A surface Cu atom (bonded to 8 Cu, and to N of the adsorbate; 0.3 Å above the adsorbate-free surface's top heavy atom) beside intact adsorbed HfCp(NMe2)3 on uncovered (100) face of copper (coverage 0.99 per nm²) was studied in r²SCAN+rVV10, where its smallest bond length d(Cu–Cu) equals 2.51 Å, its longest Cu–Cu bond length equals 2.70 Å and its interatomic distance of the Cu-N bond (substrate to adsorbate) equals 2.28 Å.